Crystal; System; Theory; Remark; Result
hydroxyl-terminated hexagonal La2O3(0001) with a surface OH density of 10.0 nm⁻²; reaction O-H* + MoO2Cl2 → O-MoO2Cl* + HCl (first ligand exchange), cell cross-section 1.20 nm² parallel to the surface; rev-vdW-DF2//r2SCAN+rVV10; "r2SCAN+rVV10 missed its lab check on barriers; a higher saddle may lie on the way; a lower path may exist; the saddle covers only a later part of the step; the saddle covers only part of the step; the saddle may be that of another motion"; E_a,rev (largest minimum-to-saddle rise) 0.03 eV
Si(100)-(2×1):F with one F per dimer atom; "etch step (*Si)SnF3 → *SiF + SnF2(g) (SnF2 leaving; once the site has reacted with 2 F2; Sn in place of the reacting Si atom), computational cell spanning 1.18 nm² in the surface plane"; HSE06-D3(BJ)//r2SCAN+rVV10; "r2SCAN+rVV10 missed its lab check on barriers; may include the relief of strain in an etched pit"; reverse activation energy from an intermediate 1.76 eV
hydroxylated monoclinic-phase HfO2(-111) at 2.3 terminal plus 2.3 bridging OH per nm²; "reaction O-H* + O-SiH(NMe2)2* → (O)2SiH(NMe2)* + HNMe2 (later ligand exchange; following O-H* + SiH(NMe2)3 → O-SiH(NMe2)2* + HNMe2; the grafted Si is bonded to one O of the surface), calculated in a cell of 1.31 square nanometers"; rev-vdW-DF2//r2SCAN+rVV10; "r2SCAN+rVV10 missed its lab check on barriers; a higher saddle may lie on the way; other bonds change too; the by-product is still bonded"; reverse barrier from the adsorbed products 0.15 eV
NH2/H-terminated AlN(10-10) (one NH2 per surface Al, one H per surface N); etch step *Al + *NH2 + HF(g) + NH3(g) → *Al-F + NH3(g) + NH3(g) (HF turning NH2 into NH3, with NH3 as the proton's relay), computational cell spanning 0.93 nm² in the surface plane; rev-vdW-DF2//r2SCAN+rVV10; "not checked against measurements; a barrierless path may exist; a higher saddle may lie on the way; the saddle covers only a later part of the step; the saddle covers only part of the step"; reverse barrier from the adsorbed products 0.36 eV
SiO2(101) (α-cristobalite, 4.9 Cl/nm²); etch step (*O)3SiCl + HF(g) + H2O(g) → (*O)2SiClF + *OH + H2O(g) (HF breaking the Si-O back bond, with H2O as the proton's relay), computational cell spanning 1.63 nm² in the surface plane; HSE06-D3(BJ)//r2SCAN+rVV10 with a ωB97M-V cluster correction; "r2SCAN+rVV10 missed its lab check on barriers; the product is barely a minimum"; reverse barrier from the adsorbed products -0.01 eV
clean In0.5Ga0.5As(110); "etch step *GaBr + HBr(g) → *GaBr-Br + H (on 1 As), where Br is shared with Ga (HBr splitting its H-Br bond; once the site has reacted with 1 HBr), computational cell spanning 1.46 nm² in the surface plane"; r2SCAN+rVV10; "not checked against measurements; a barrierless path may exist; a higher saddle may lie on the way; the alloy is an ordered stand-in; the molecule first splits at other atoms; the saddle covers only a later part of the step; the saddle covers only part of the step"; reverse barrier height 0.13 eV
regular O site near the SiO2/Si(110) interface; 0.7 Å into the amorphous SiO2 from interface 1, total charge +1, reaction: H in a bond of the channel → H on the interface's O; HISS; "one path at one site in one model; not checked against measurements"; reverse reaction barrier 1.63 eV
amorphous Si2N2O with 1.7 NH2, 3.4 OH and 3.4 NH per nm²; reaction NH2* + H2S → SH* + NH3 (surface group's replacement), calculated in a cell of 1.18 square nanometers; HSE06-D3(BJ)//r2SCAN+rVV10; "not checked against measurements; a higher saddle may lie on the way; its edge-sharing tetrahedra may be unusually reactive; one patch of a glass that a learned potential made; the by-product is still bonded"; reverse barrier from the adsorbed products 0.19 eV
an As dangling bond (backed by two Ga) near the interface of Al2O3 on As-terminated GaAs(001); 0.7 Å into the GaAs from interface 1, the upper As-terminated (001) face of GaAs against Al2O3, total charge 0, reaction: As-H → H in one of that atom's back bonds; HISS; "one path at one site in one model; the bonds that change differ from those named; the products have a lower arrangement; not checked against measurements"; "reverse reaction barrier 0.08 eV; energy of reaction (final minus initial state) 1.62 eV"
Si0.5Ge0.5(001)-(2×1) at the Si in-plane lattice parameter (ε = −2.0%), otherwise clean; "reaction CH2* → CH* + H* (decomposition of an adsorbed fragment; the group's H moves to a surface Ge atom that is bonded to its site) bridging neighbouring atoms of two dimers in one row (Si and Si), cell cross-section 2.36 nm² parallel to the surface"; rev-vdW-DF2//r2SCAN+rVV10; "r2SCAN+rVV10 missed its lab check on barriers; a state with two lone dangling bonds may have a lower, spin-polarized form; may include a dimer's change of tilt; one random arrangement of the alloy; other bonds change too; the path was followed in a higher electronic state"; activation energy of the reverse reaction 0.96 eV
Ge(111), with one H on each top Ge atom; "etch step (*Ge)GeF3 + HCl(g) → *GeH + GeClF3(g) (HCl breaking the last Ge-Ge back bond; once the site has reacted with 2 HF), 1.25 nm² cell"; HSE06-D3(BJ)//r2SCAN+rVV10; "r2SCAN+rVV10 missed its lab check on barriers; its electronic state is in doubt; may include the relief of strain in an etched pit"; reverse barrier from the adsorbed products 2.15 eV
wurtzite ZnO(10-10) surface, hydroxylated to 3.0 terminal OH nm⁻² and 3.0 bridging OH nm⁻², with 3.0 H2O nm⁻²; reaction O-H* + Zr(NMe2)4 → O-Zr(NMe2)3* + HNMe2 (first ligand exchange), cell cross-section 1.34 nm² parallel to the surface; HSE06-D3(BJ)//r2SCAN+rVV10; "r2SCAN+rVV10 missed its lab check on barriers; a barrierless path may exist; a higher saddle may lie on the way; a lower path may exist; the saddle covers only a later part of the step; the saddle covers only part of the step"; reverse barrier from the adsorbed products 0.27 eV